Computed values

[LDA (VWN)] CrVS4 (P-6m2): net spin moment = 0.00 μB per atom
[SevenNet-l3i5 (machine-learned potential)] ordered Zn2Sn0.5Si0.5O4 (F-43m): Hill shear modulus = 38.85 GPa, E_VRH = 107.5 GPa, elastic constant C11 = 181.4 GPa, elastic constant C12 = 140.7 GPa, elastic constant C44 = 59.79 GPa, Poisson's ratio from the Hill-averaged bulk and shear moduli = 0.384
[PBEsol] ordered Sn1.5Ge0.5C (P3m1), at 8 GPa: a-axis lattice constant = 3.420 angstrom, c-axis length = 21.03 angstrom, density = 7.058 g/cc, mean NN distance = 2.265 angstrom, shortest Sn–neighbor distance in the first coordination shell = 2.111 angstrom, first-shell Sn bond distance (max.) = 3.420 angstrom
[PBEsol] hafnium disulphide, sheet: wavenumber of the lowest-lying optical phonon at the Brillouin zone centre (negative if imaginary) = 152.8 cm⁻¹
[TPSS] TaHfC2 (R-3m) (remark: doubtful: it includes the strain energy of another functional's geometry): formation energy = -0.96 eV atom⁻¹
[PET-MAD-S 1.6+D3(BJ) (machine-learned potential)] BiCuPCl (P3m1): formation energy = -0.30 eV atom⁻¹
[HSEsol] Ge3Si3N8 (P-6): computed band gap = 4.62 eV
[PET-OMat-S (machine-learned potential)] K3SbBi2O9 (P4/mmm): Hill shear modulus = 72.18 GPa, E_VRH = 168.0 GPa, elastic constant C11 = 234.6 GPa, elastic constant C12 = 20.16 GPa, elastic constant C13 = 8.65 GPa, elastic constant C33 = 208.1 GPa
[LDA] ScYAl2O6 (I-42m): volume = 9.4 Å³/atom
[PBEsol] HfSi2C3 (P3m1): formation energy = -0.08 eV atom⁻¹
[PBEsol+SOC] TaZrGe2 (Pmmm), at the lattice parameters of ZrTaSi2: electronic density of states near the Fermi level (within about 0.2 eV) = 0.504 states/eV per atom
[PBEsol] ordered In0.25Al0.75N (Cm): electron effective mass = 0.24 m_e